Simulation summary

Formula & Space group & Case & Functional & Remark & Surface energy per unit area [J m-2] \\
\hline
MgNbO3 & P-1 & (121) surface & r2SCAN & - & 1.3 \\
(CO2)2(SO3) & P21 & (11-4) surface & r2SCAN+rVV10 & - & 0.1 \\
Sr24W8PN31 & Cm & (010) surface & r2SCAN & perhaps lowered by a distortion & 1.1 \\
Sn$_{3}$Al$_{2}$Ir$_{3}$Ru$_{3}$Ta$_{5}$Li$_{2}$(010) slab & Imm2 & - & r2SCAN & - & 2.2 \\
TaNa$_{3}$S$_{4}$(110) slab & P$\bar{4}$2$_{1}$c & - & r2SCAN & - & 0.3 \\
Lu$_{2}$TeSIBr(10$\bar{2}$) slab & P2$_{1}$/m & - & r2SCAN & - & 0.1 \\
Hf$_{3}$GaGd$_{2}$N$_{3}$(131) slab & Cmcm & - & r2SCAN & - & 1.7 \\
MnMgO$_{4}$(001) slab & P$\bar{1}$ & - & r2SCAN & - & 0.5 \\